First-principles data

HfZrTaTe6 (space group Cm) was studied in HISS (remark: doubtful: it includes the strain energy of another functional's geometry), where its energy of mixing from Hf2TaTe6 and Zr2TaTe6 in the C2/m structure equals -0.311 meV/atom.